{"compound": "Nb₂CN", "space_group": "#12", "system": "-4.5% (001) biaxial strain", "method": "PBEsol", "mean density of states in a window of roughly ±0.4 eV centred on E_F [states/eV per atom]": 0.396}
{"compound": "Cu7Al2Ga2", "space_group": "P-6m2", "method": "PBE", "mean density of states in a window of roughly ±0.4 eV centred on E_F [states/eV per atom]": 0.222}